Computed values

Task: estimate the SCAN result for hexagonal YNi4B (#191) (+1% biaxial strain in the (0001) plane).
Answer: density of states within about 0.4 eV of the Fermi level 0.591 states/eV per atom

Q: What does PBEsol+D3 give for orthorhombic Ag3AlS4 (#42)?
A: The density of states within about 0.4 eV of the Fermi level is 0.615 states/eV per atom.

Task: estimate the DFT-HSE06 result for Hf4PtSe5Te5 (P3m1).
Answer: density of states within about 0.4 eV of the Fermi level 0.121 states/eV per atom

Task: estimate the DFT-PBEsol result for Cd6Se5Te (P-3m1).
Answer: density of states within about 0.4 eV of the Fermi level 0.242 states/eV per atom

Task: estimate the DFT (LDA) result for trigonal Ga2Sb4N3P3 (#156).
Answer: density of states within about 0.4 eV of the Fermi level 0.366 states/eV per atom

Task: estimate the TM result for triclinic C20H20F6O4PS12 (#2).
Answer: density of states within about 0.4 eV of the Fermi level 0.068 states/eV per atom

Q: What does DFT-PBEsol give for Co6PtGe4 (P3m1) (+3% biaxial strain in the (0001) plane)?
A: The density of states within about 0.4 eV of the Fermi level is 1.114 states/eV per atom, the spin polarisation near the Fermi level is -39.08 %, the largest spin moment on one atom is 1.420 μB, the energy relative to the unstrained cell is 20.57 meV/atom and the mean in-plane stress, positive in tension is 8.547 GPa.

Task: estimate the DFT-PBEsol result for trigonal NbGe7C8 (#156) (on the lattice of NbSi7C8).
Answer: density of states within about 0.4 eV of the Fermi level 0.119 states/eV per atom